First-principles data

Compound; Symmetry; System; Theory; Remark; Result
Rb2CaCl4; I4/mmm, No. 139; -; vdW-DF-cx; -; elastic Debye temperature 219.1 K
PtSeSO8; Cm; -; HSE06+D3; -; calculated band gap 3.65 eV
Ca8Pd3Au; P422, No. 89; -; PBEsol; -; bulk modulus 40 GPa
BaIrF6; R-3m, No. 166; -; LDA; -; "transverse speed of sound in a polycrystal 2.075 km/s; elastic Debye temperature 293.6 K"
WVSiGe; Pmm2; on the lattice of WTiSiGe; r²SCAN; -; resistivity at 300 K 32.9 μΩ cm
Sc2AlGaN4; R3m, No. 160; -; r2SCAN+D3(BJ); -; calculated band gap 1.10 eV
Ir2PdAl3; P4/mmm; -; r²SCAN; -; "density of states within about 0.2 eV of the Fermi level 0.171 states/eV per atom; Drude plasma energy (mean over directions) 5.268 eV; Drude plasma energy (in the basal plane) 4.756 eV; Drude plasma energy (along c) 6.165 eV; resistivity times mean free path, ρλ (mean over directions) 17.60 10⁻¹⁶ Ω m²; resistivity times mean free path, ρλ (in the basal plane) 20.43 10⁻¹⁶ Ω m²"
Li2SnF6; P-31m, No. 162; -; LDA; -; volume 10.2 Å³/atom
Hg3TeS2; C2, No. 5; fixed Cd3TeS2 cell; DD-r2SCANH; -; calculated smallest direct gap 1.480 eV
Li2CaSiS4; I-42m, No. 121; -; TASK; -; electron effective mass 0.50 m_e
In2GaNSb2; P3m1; +3% biaxial strain in the (11-20) plane; r2SCAN+SOC; -; calculated band gap 0.00 eV
CaSrAgGa; F-43m, No. 216; -; MS0; -; volume 27.3 Å³/atom
Ca6Si2O; Fm-3m, No. 225; -; PBEsol; doubtful: the gap is so narrow that the bands may be crossed or inverted; calculated band gap 0.14 eV
Hf2TiGeC4; P3m1, No. 156; fixed Hf2TiSiC4 cell; PBEsol; -; calculated smallest direct gap 0.985 eV
Hg2OS; Cm; -; SevenNet-l3i5 (machine-learned potential); -; "shear modulus (Hill average) 11.06 GPa; Young's modulus (Hill average) 31.46 GPa; Poisson's ratio (Hill average) 0.422; longitudinal speed of sound in a polycrystal 3.143 km/s; transverse speed of sound in a polycrystal 1.156 km/s; elastic Debye temperature 138.4 K"
AgTeO; P1; -2% biaxial strain in the (001) plane; HSE06; -; calculated band gap 1.04 eV
Pd3Rh; Pm-3m, No. 221; fixed Pd3Ag cell; r²SCAN; -; "mean distance to the nearest neighbour 2.794 Å; mean distance from the Rh site to its 12 nearest neighbours 2.794 Å"
ordered GaTe0.5Se0.5; R-3m, No. 166; shear strain of +1.5% between the [11-20] and [1-100] directions; optB86b-vdW; -; "density of states within about 0.2 eV of the Fermi level 0.403 states/eV per atom; mean Fermi velocity 9.460 10⁵ m/s"
YCr2SiP; I4mm, No. 107; -; r²SCAN; "not the ground state; without LO-TO splitting"; highest zone-center phonon 388 cm-1
ZnSiAs2; R3m, No. 160; 1.5 GPa; PBEsol; -; density of states within about 0.2 eV of the Fermi level 0.148 states/eV per atom
Ca4AgZn; P4/mmm, No. 123; -; optB88-vdW; -; volume 30.3 Å³/atom
Sc2PdCu; P4/mmm, No. 123; -; MACE-MPA-0 (machine-learned potential); -; formation energy -0.59 eV/atom
Pd2Co3In3; P-62m, No. 189; -; PBEsol+SOC; -; "density of states within about 0.2 eV of the Fermi level 1.150 states/eV per atom; largest spin moment on one atom 1.413 μB; largest orbital moment on one atom, in size 0.093 μB"
LiAuS; Cmcm, No. 63; -; PBEsol; -; "density 6.893 g/cm³; mean distance to the nearest neighbour 2.356 Å; lattice constant a 4.706 Å; lattice constant b 6.395 Å; lattice constant c 7.555 Å; mean distance from the Li site to its 13 nearest neighbours 3.224 Å"
Sr2PtO4; Cmmm, No. 65; fixed Ca2PtO4 cell; DD-r2SCANH; -; calculated band gap 3.36 eV
Y4Se3SCl4; Fmm2, No. 42; -; rVV10; without LO-TO splitting; highest zone-center phonon 271 cm-1
Mg3NF3; Pm-3m, No. 221; -; HSE12; -; calculated band gap 5.88 eV
KAgCaSeS; P-1; -; PBEsol; -; electron effective mass 0.63 m_e
K3HF2; Immm, No. 71; -; EV93; -; hole mass (harmonic mean over directions) 2.954 m_e
HfMo2O8; P-3m1, No. 164; (0001) in-plane biaxial strain of -3.6%; r2SCAN+rVV10; -; volume 15.6 Å³/atom
BaBi2S3O3; Cm, No. 8; -; PBEsol; doubtful: the cell and its end members may not have kept one structure; energy of mixing from BaBi2O6 and BaBi2S6 in the P-31m structure -20.45 meV/atom
CsBeAs; C2/m, No. 12; -; WC; -; calculated band gap 1.48 eV